Simulation summary

| compound | theory | shortest Mn-C distance to the leaving ligand in the reactant [Å] | longest Mn-C distance to the leaving ligand in the reactant [Å] | total Wiberg-Mayer bond order to the leaving ligand | Bader charge on the leaving ligand in the reactant [e] | electronic dissociation energy to unrelaxed fragments [kJ/mol] |
|---|---|---|---|---|---|---|
| gas-phase reaction Mn(MeCp)(CO)3 → Mn(CO)3 + MeCp | PBE0-D3(BJ) | 2.124 | 2.151 | 1.24 | -0.23 | 581 |